Computed values

At the r2SCAN meta-GGA level, monoclinic Ru(TeO3)2 (P21/c, monoclinic) (300 K) shows a lattice thermal conductivity (a) of 7.0 W/(m K), a lattice thermal conductivity (b) of 2.9 W/(m K) and a lattice thermal conductivity (c) of 4.5 W/(m K).
At the r²SCAN+rVV10 level, La2TeS2 (P-3m1) (at 600 K) shows a lattice thermal conductivity (a) of 2.2 W/(m K), a lattice thermal conductivity (b) of 2.2 W/(m K) and a lattice thermal conductivity (c) of 2.5 W/(m K).
At the r2SCAN meta-GGA level, tetragonal MgZnSi2As4 (I-4, tetragonal) (600 K) shows a lattice thermal conductivity (a) of 7.3 W/(m K), a lattice thermal conductivity (b) of 7.3 W/(m K) and a lattice thermal conductivity (c) of 7.3 W/(m K).
In experiments on CdS (P63mc), the thermal conductivity is 0.2 W/(cm K) (300 K). According to r2SCAN meta-GGA, zinc-blende cadmium monosulfide (300 K) has a lattice thermal conductivity of 15 W/(m K), an isotopically pure lattice thermal conductivity of 16 W/(m K), a lattice thermal conductivity in 100 nm grains of 6.3 W/(m K), a lattice thermal diffusivity of 9.8 mm²/s, an isochoric heat capacity of 1.52 MJ/(m³ K) and a heat capacity weighted anharmonic linewidth percent of frequency of 0.80.
According to r2SCAN meta-GGA, orthorhombic BaMgTe2O7 (Ama2, orthorhombic) (300 K) has a lattice thermal conductivity (a) of 5.8 W/(m K), a lattice thermal conductivity (b) of 2.0 W/(m K) and a lattice thermal conductivity (c) of 3.9 W/(m K).
According to r2SCAN meta-GGA, trigonal LiMgAlF6 (P321, trigonal) (300 K) has a lattice thermal conductivity (a) of 5.8 W/(m K), a lattice thermal conductivity (b) of 5.8 W/(m K) and a lattice thermal conductivity (c) of 5.8 W/(m K).
According to r2SCAN meta-GGA, cubic Ba2PtTiO6 (Fm-3m, cubic) (600 K) has a lattice thermal conductivity of 3.7 W/(m K), an isotopically pure lattice thermal conductivity of 3.8 W/(m K), a lattice thermal conductivity in 100 nm grains of 3.0 W/(m K), a lattice thermal diffusivity of 1.2 mm²/s, an isochoric heat capacity of 3.03 MJ/(m³ K) and a heat capacity weighted anharmonic linewidth percent of frequency of 5.0.
According to r2SCAN meta-GGA, orthorhombic Ba2Si5N8 (Pmn21, orthorhombic) (600 K) has a lattice thermal conductivity (a) of 5.7 W/(m K), a lattice thermal conductivity (b) of 4.1 W/(m K) and a lattice thermal conductivity (c) of 5.5 W/(m K).
At the r2SCAN meta-GGA level, monoclinic Y2MoO6 (300 K) shows a lattice thermal conductivity of 3.0 W/(m K), an isotopically pure lattice thermal conductivity of 3.0 W/(m K), a lattice thermal conductivity in 100 nm grains of 2.5 W/(m K), a lattice thermal diffusivity of 1.2 mm²/s, an isochoric heat capacity of 2.48 MJ/(m³ K) and a heat capacity weighted anharmonic linewidth percent of frequency of 2.4.
At the r2SCAN meta-GGA level, monoclinic Cs4IrO4 (C2/m, monoclinic) (300 K) shows a lattice thermal conductivity of 0.96 W/(m K), an isotopically pure lattice thermal conductivity of 0.97 W/(m K), a lattice thermal conductivity in 100 nm grains of 0.83 W/(m K), a lattice thermal diffusivity of 0.65 mm²/s, an isochoric heat capacity of 1.48 MJ/(m³ K) and a heat capacity weighted anharmonic linewidth percent of frequency of 5.1.
According to r2SCAN meta-GGA, rhombohedral LaZnAsO (R-3m, rhombohedral) (600 K) has a lattice thermal conductivity (a) of 3.9 W/(m K), a lattice thermal conductivity (b) of 3.9 W/(m K) and a lattice thermal conductivity (c) of 2.1 W/(m K).
At the r2SCAN meta-GGA level, hexagonal CsGa3(SeO3)2F6 (P63mc, hexagonal) (600 K) shows a lattice thermal conductivity (a) of 1.6 W/(m K), a lattice thermal conductivity (b) of 1.6 W/(m K) and a lattice thermal conductivity (c) of 0.67 W/(m K).
At the r²SCAN+U level, orthorhombic Zn3CoO4 (Pmn21, orthorhombic) (300 K) shows a lattice thermal conductivity (a) of 38 W/(m K), a lattice thermal conductivity (b) of 38 W/(m K) and a lattice thermal conductivity (c) of 46 W/(m K).
At the r2SCAN meta-GGA level, tetragonal Cu2MgO4 (I41/a, tetragonal) (300 K) shows a lattice thermal conductivity of 6.1 W/(m K), an isotopically pure lattice thermal conductivity of 6.1 W/(m K), a lattice thermal conductivity in 100 nm grains of 4.6 W/(m K), a lattice thermal diffusivity of 1.9 mm²/s, an isochoric heat capacity of 3.21 MJ/(m³ K) and a heat capacity weighted anharmonic linewidth percent of frequency of 2.2.
According to r²SCAN+U, Ca5VO6 (C2/m) (at 600 K) has a lattice thermal conductivity (a) of 8.5 W/(m K), a lattice thermal conductivity (b) of 8.2 W/(m K) and a lattice thermal conductivity (c) of 8.6 W/(m K).
At the r2SCAN meta-GGA level, orthorhombic NaBaAlS3 (Pnma, orthorhombic) (300 K) shows a lattice thermal conductivity (a) of 0.57 W/(m K), a lattice thermal conductivity (b) of 0.72 W/(m K) and a lattice thermal conductivity (c) of 0.59 W/(m K).